Simulation summary

Q: What does r²SCAN give for Th3Si2 (space group P4/mbm, no. 127)?
A: The Th 6d PDOS at EF (states/eV/Th atom) is 0.92, the Th 5f PDOS at EF (states/eV/Th atom) is 0.24 and the Si 3p PDOS at EF (states/eV/Si atom) is 0.14.

Task: estimate the r²SCAN result for Sc6P3SeS2 (space group C2/m, no. 12).
Answer: distance between the nearest scandium and phosphorus atoms 2.57 angstrom, distance between the nearest scandium and sulfur atoms 2.68 angstrom and distance between the nearest scandium and selenium atoms 2.74 angstrom

Q: What does r²SCAN give for Y3MnFe8 (space group R3m, no. 160)?
A: The net magnetic moment μ is 1.7 Bohr magnetons per atom.

Q: What does r²SCAN give for ScRu4ZnGa2 (space group P4/mmm, no. 123)?
A: The imaginary part of the interband dielectric function at 3 eV is 14 and the imaginary part of the interband dielectric function at 5 eV is 8.6.